{"formula": "SrZnF4", "sg": "I41/a, no. 88", "case": "mobile electrons", "xc": "HSE06 + spin-orbit coupling", "Seebeck coefficient at 300 K (doping 1e+18 per cm³) [μV/K]": -419, "Seebeck coefficient at 300 K (doping 1e+19 per cm³) [μV/K]": -227, "Seebeck coefficient at 300 K (doping 1e+20 per cm³) [μV/K]": -75}
{"formula": "Ca3(BO3)As", "sg": "P63/mmc", "case": "holes", "xc": "r²SCAN + spin-orbit coupling", "Seebeck coefficient at 300 K (doping 1e+18 per cm³) [μV/K]": 651, "Seebeck coefficient at 300 K (doping 1e+19 per cm³) [μV/K]": 456, "Seebeck coefficient at 300 K (doping 1e+20 per cm³) [μV/K]": 287, "Seebeck coefficient at 300 K (doping 1e+21 per cm³) [μV/K]": 158}
{"formula": "GaAl4Sb5", "sg": "Imm2, no. 44", "case": "positive charge carriers (holes)", "xc": "HSE06 + spin-orbit coupling", "Seebeck coefficient at 300 K (doping 1e+18 per cm³) [μV/K]": 423, "Seebeck coefficient at 300 K (doping 1e+19 per cm³) [μV/K]": 232, "Seebeck coefficient at 300 K (doping 1e+20 per cm³) [μV/K]": 83, "Seebeck coefficient at 300 K (doping 1e+21 per cm³) [μV/K]": 25}
{"formula": "SrB2O4 (strontium metaborate)", "sg": "Pbcn, no. 60", "case": "mobile electrons", "xc": "HSE06 + spin-orbit coupling", "Seebeck coefficient at 300 K (doping 1e+18 per cm³) [μV/K]": -412, "Seebeck coefficient at 300 K (doping 1e+19 per cm³) [μV/K]": -220, "Seebeck coefficient at 300 K (doping 1e+20 per cm³) [μV/K]": -75}
{"formula": "MnAlSi", "sg": "Pnma, no. 62", "case": "positive charge carriers (holes)", "xc": "r²SCAN + spin-orbit coupling", "remark": "The undoped crystal's own electrons and holes change the coefficient by 10 μV/K or more up to 10¹⁸ per cm³ at 600 K and up to 10¹⁹ at 900 K, and the second set's often at heavier doping and lower temperature too. Those values, of which some even have their sign reversed, hang on the gap, and on giving electrons and holes the same relaxation time", "Seebeck coefficient at 300 K (doping 1e+18 per cm³) [μV/K]": 634, "Seebeck coefficient at 300 K (doping 1e+19 per cm³) [μV/K]": 436, "Seebeck coefficient at 300 K (doping 1e+20 per cm³) [μV/K]": 239, "Seebeck coefficient at 300 K (doping 1e+21 per cm³) [μV/K]": 62}
{"formula": "BaSrGa4O8", "sg": "Imm2", "case": "holes", "xc": "r²SCAN + spin-orbit coupling", "remark": "The holes are so heavy that they may hop rather than move in bands, which the calculation assumes", "Seebeck coefficient at 300 K (doping 1e+18 per cm³) [μV/K]": 739, "Seebeck coefficient at 300 K (doping 1e+19 per cm³) [μV/K]": 542, "Seebeck coefficient at 300 K (doping 1e+20 per cm³) [μV/K]": 347, "Seebeck coefficient at 300 K (doping 1e+21 per cm³) [μV/K]": 175}
{"formula": "MgGeF6 (magnesium hexafluorogermanate)", "sg": "R-3, no. 148", "case": "mobile electrons", "xc": "HSE06 + spin-orbit coupling", "Seebeck coefficient at 300 K (doping 1e+18 per cm³) [μV/K]": -433, "Seebeck coefficient at 300 K (doping 1e+19 per cm³) [μV/K]": -240, "Seebeck coefficient at 300 K (doping 1e+20 per cm³) [μV/K]": -84}
{"formula": "B20 RuGe", "case": "mobile electrons", "xc": "r²SCAN + spin-orbit coupling", "remark": "The undoped crystal's own electrons and holes change the coefficient by 10 μV/K or more up to 10²⁰ per cm³ at 300 K, up to 10²¹ at 600 K and up to 10²¹ at 900 K, and the second set's often at heavier doping and lower temperature too. Those values hang on the gap, and on giving electrons and holes the same relaxation time. HSE06 gives these bands a gap of 0.52 eV", "Seebeck coefficient at 300 K (doping 1e+18 per cm³) [μV/K]": -63, "Seebeck coefficient at 300 K (doping 1e+19 per cm³) [μV/K]": -88, "Seebeck coefficient at 300 K (doping 1e+20 per cm³) [μV/K]": -245, "Seebeck coefficient at 300 K (doping 1e+21 per cm³) [μV/K]": -183}
{"formula": "Li2CrO4 (dilithium chromate)", "sg": "R-3, no. 148", "case": "positive charge carriers (holes)", "xc": "HSE06 + spin-orbit coupling", "remark": "The holes are so heavy that they may hop rather than move in bands, which the calculation assumes", "Seebeck coefficient at 300 K (doping 1e+18 per cm³) [μV/K]": 756, "Seebeck coefficient at 300 K (doping 1e+19 per cm³) [μV/K]": 558, "Seebeck coefficient at 300 K (doping 1e+20 per cm³) [μV/K]": 360, "Seebeck coefficient at 300 K (doping 1e+21 per cm³) [μV/K]": 171}
{"formula": "Cu2WTe4", "sg": "I-42m, no. 121", "case": "mobile electrons", "xc": "r²SCAN + spin-orbit coupling", "remark": "The undoped crystal's own electrons and holes change the coefficient by 10 μV/K or more up to 10¹⁸ per cm³ at 600 K and up to 10¹⁹ at 900 K, and the second set's often at heavier doping and lower temperature too. Those values, of which some even have their sign reversed, hang on the gap, and on giving electrons and holes the same relaxation time. r2SCAN usually makes a gap too narrow. HSE06 gives these bands a gap of 0.95 eV", "Seebeck coefficient at 300 K (doping 1e+18 per cm³) [μV/K]": -543, "Seebeck coefficient at 300 K (doping 1e+19 per cm³) [μV/K]": -349, "Seebeck coefficient at 300 K (doping 1e+20 per cm³) [μV/K]": -187, "Seebeck coefficient at 300 K (doping 1e+21 per cm³) [μV/K]": -104}
{"formula": "Ba3SrGe2", "sg": "Ibam", "case": "electrons", "xc": "HSE06 + spin-orbit coupling", "Seebeck coefficient at 300 K (doping 1e+18 per cm³) [μV/K]": -285, "Seebeck coefficient at 300 K (doping 1e+19 per cm³) [μV/K]": -123, "Seebeck coefficient at 300 K (doping 1e+20 per cm³) [μV/K]": -46}
{"formula": "BeCdSi2As4", "sg": "I-4, no. 82", "case": "mobile electrons", "xc": "r²SCAN + spin-orbit coupling", "Seebeck coefficient at 300 K (doping 1e+18 per cm³) [μV/K]": -501, "Seebeck coefficient at 300 K (doping 1e+19 per cm³) [μV/K]": -310, "Seebeck coefficient at 300 K (doping 1e+20 per cm³) [μV/K]": -146, "Seebeck coefficient at 300 K (doping 1e+21 per cm³) [μV/K]": -55}
{"formula": "orthorhombic silicon monophosphide", "sg": "Cmc21, no. 36", "case": "mobile electrons", "xc": "HSE06 + spin-orbit coupling", "Seebeck coefficient at 300 K (doping 1e+18 per cm³) [μV/K]": -570, "Seebeck coefficient at 300 K (doping 1e+19 per cm³) [μV/K]": -373, "Seebeck coefficient at 300 K (doping 1e+20 per cm³) [μV/K]": -189, "Seebeck coefficient at 300 K (doping 1e+21 per cm³) [μV/K]": -57}
{"formula": "LuAgSi", "sg": "P-62m, no. 189", "case": "positive charge carriers (holes)", "xc": "HSE06 + spin-orbit coupling", "Seebeck coefficient at 300 K (doping 1e+18 per cm³) [μV/K]": -17, "Seebeck coefficient at 300 K (doping 1e+19 per cm³) [μV/K]": -17, "Seebeck coefficient at 300 K (doping 1e+20 per cm³) [μV/K]": -14, "Seebeck coefficient at 300 K (doping 1e+21 per cm³) [μV/K]": 36}
{"formula": "Al2HfO5", "sg": "Cmcm, no. 63", "case": "positive charge carriers (holes)", "xc": "r²SCAN + spin-orbit coupling", "Seebeck coefficient at 300 K (doping 1e+18 per cm³) [μV/K]": 566, "Seebeck coefficient at 300 K (doping 1e+19 per cm³) [μV/K]": 370, "Seebeck coefficient at 300 K (doping 1e+20 per cm³) [μV/K]": 199, "Seebeck coefficient at 300 K (doping 1e+21 per cm³) [μV/K]": 106}
{"formula": "defect chalcopyrite mercury selenogallate", "case": "positive charge carriers (holes)", "xc": "r²SCAN + spin-orbit coupling", "Seebeck coefficient at 300 K (doping 1e+18 per cm³) [μV/K]": 429, "Seebeck coefficient at 300 K (doping 1e+19 per cm³) [μV/K]": 252, "Seebeck coefficient at 300 K (doping 1e+20 per cm³) [μV/K]": 142, "Seebeck coefficient at 300 K (doping 1e+21 per cm³) [μV/K]": 67}